First-principles data

Within DFT (PBEsol), the (001) surface of diamond cubic Si (Fd-3m) (16.3 Å film, hydrogen-capped) is found to have a centre-to-centre vertical distance between the film's highest and lowest atoms other than hydrogen of 14.89 Å and a d_min (non-H atoms only) of 2.341 Å.

The (110) surface of zinc-blende SiGe (F-43m) (6.0 Å film, hydrogen-capped) was studied in DFT (PBE), where its centre-to-centre vertical distance between the film's highest and lowest atoms other than hydrogen equals 3.903 Å and its d_min (non-H atoms only) equals 2.410 Å.